First-principles data

* trigonal Mg3Y3PdAuCu [P3, no. 143]: SG4 N(E) within ~0.4 eV of EF 0.768 states/eV per atom
* cubic TiFe4Au [F-43m, no. 216], manganese substitutional on titanium, 1 of 4 replaced: MS-B86bl (remark: doubtful) N(E) within ~0.4 eV of EF 0.781 states/eV per atom, electron spin polarization in an energy window around EF -41.96 %, total spin magnetic moment of the cell 40.8 Bohr magnetons, highest spin moment of any atom 3.889 Bohr magnetons
* monoclinic SrCa5Zn6 [C2/m, no. 12], neutral vacancy on the calcium sublattice (site 3 of 3), 36-atom simulation cell, with respect to the elemental phases: MACE-MPA-0 (machine-learned potential) E_f 1.61 eV
* monoclinic TiSe2 [C2/m, no. 12], tantalum substitutional on titanium, 1 of 12 replaced: HSEsol N(E) within ~0.4 eV of EF 0.237 states/eV per atom
* (100) tetragonal Cd4ZnTe5 surface [I-4, no. 82], 15.2-Å-thick slab: HSE06 conduction band minimum below the vacuum level 4.02 eV
* CoIr3 [Pm-3m]: PBEsol theoretical VBM–CBM gap 0.00 eV
* cubic ScPtAgZn [F-43m, no. 216]: PBEsol elastic stiffness c44 56.66 GPa, νH 0.399
* tetragonal Mg2AgInTe4 [I-42m, no. 121]: r2SCAN a-axis length 6.520 Å, c lattice constant 12.78 Å
* trigonal Li2PbF6 [P-31m, no. 162]: PBEsol a-axis length 5.041 Å, c lattice constant 4.675 Å, volumetric mass density 5.409 g/cc, mean nearest-neighbor separation 2.020 Å, separation of the closest pair of atoms 2.011 Å [expt.: a = 5.01, c = 4.66 Å (Li2ZrF6 type)]
* (0001) rhombohedral Sc2Pd2Sn surface [R-3m, no. 166], 14.7-Å-thick slab: PBEsol γ_surf 1.45 J m-2
* rhombohedral TaBSe [R-3m, no. 166], atomically thin sheet, 2-layer-thick film: HSEsol work function Φ 4.86 eV
* orthorhombic BiSeO3Cl [P212121, no. 19], tellurium substitutional on selenium, 1 of 4 replaced: MACE-MPA-0+D3(BJ) (machine-learned potential) substitution energy -0.67 eV
* tetragonal BeZnTe2 [P-4m2, no. 115], neutral vacancy on the beryllium sublattice, 32-atom simulation cell, with respect to the elemental phases: MACE-MPA-0 (machine-learned potential) E_f 1.62 eV
* BaLa2S4 [I-42d], Cl substituting for S, 1 in 16: optB88-vdW (remark: doubtful: it includes the strain energy of another functional's geometry) substitution energy 0.47 eV
* BiAsS3 [Pnma], (001) surface, 19.5 Å film: HSE06 conduction band minimum below the vacuum level 4.39 eV
* (10-10) hexagonal La3RhPt2In3 surface [P-62m, no. 189], 6.6-Å-thick slab: r2SCAN N(E) within ~0.2 eV of EF 0.630 states/eV per atom
* rhombohedral Ga4BAs5 [R3m, no. 160], silicon substitutional on boron, 1 of 4 replaced: WC theoretical HOMO-LUMO gap 0.000 eV
* monoclinic Bi2Sb4STe8 [Cm, no. 8], atomically thin sheet, 2-layer-thick film: r2SCAN+D3(BJ) (remark: doubtful) E_vac − E_VBM 5.04 eV
* orthorhombic Pt8Au [Immm, no. 71]: PBEsol formation enthalpy 0.02 eV atom⁻¹
* hexagonal NbSe2 [P63/mmc, no. 194]: r2SCAN+rVV10 a-axis length 3.477 Å, c lattice constant 25.10 Å [expt.: a = 3.44, c = 25.24 Å (4H, phase reported at Nb excess x 0.05-0.17)]
* Ca2Y2Au3 [R-3m]: MVS N(E) within ~0.4 eV of EF 0.718 states/eV per atom
* hexagonal Sc3RuRh2Ga3 [P-62m, no. 189], neutral vacancy on the scandium sublattice, 27-atom supercell: r2SCAN average outward breathing displacement of the defect's nearest neighbours -0.056 Å, displacement d_max of the most displaced host atom 0.122 Å
* In3Ga3P5As [Pm], Ge substituting for Ga (site 1 of 3), 1 in 6: r2SCAN a-axis length 7.015 Å, lattice parameter b 4.075 Å, c lattice constant 9.897 Å, ⟨d⟩ from the doped site to its 4 NNs 2.476 Å, relative change in mean atomic volume 0.930 %
* monoclinic Sc3InAl4N8 [Pm, no. 6], neutral vacancy on the aluminum sublattice (site 3 of 4), 48-atom simulation cell, with respect to the elemental phases: PBEsol E_f 9.05 eV
* tetragonal AgCu2Al [P4mm, no. 99], neutral vacancy on the silver sublattice, 32-atom simulation cell, with respect to the elemental phases: LDA (remark: doubtful: it includes the strain energy of another functional's geometry) E_f 1.51 eV
* tetragonal CoPt2Pd2 [I4/mmm, no. 139]: PET-OMat-S (machine-learned potential) Hill-averaged shear modulus GH 70.92 GPa, Hill Young's modulus EH 188.4 GPa, elastic stiffness c11 326.2 GPa, elastic stiffness c12 95.34 GPa, elastic stiffness c13 142.3 GPa, elastic stiffness c33 236.8 GPa
* Mg4PdZn2, (0001) slab, film thickness ~7 Å, plane indexed on the ordered lattice: HSE06 theoretical VBM–CBM gap 0.00 eV
* SrMg2Y [P4/mmm], neutral Sr vacancy, 32-atom cell: PBEsol N(E) within ~0.4 eV of EF 0.988 states/eV per atom
* (100) tetragonal NpAu2Si2 surface [I4/mmm, no. 139], 8.3-Å-thick slab: LDA work function Φ 4.47 eV
* (100) monoclinic Ta5Mo surface [C2/m, no. 12], 4.9-Å-thick slab: EAM (force field) γ_surf 2.48 J m-2
* CoNbGe2 [P4/nmm]: MACE-MPA-0 (machine-learned potential) lowest q = 0 optical phonon frequency ν_opt (minus sign if imaginary) 108.7 cm^-1
* (101) tetragonal V5Se4 surface [I4/m, no. 87], 6.2-Å-thick slab: r2SCAN+SOC N(E) within ~0.2 eV of EF 0.615 states/eV per atom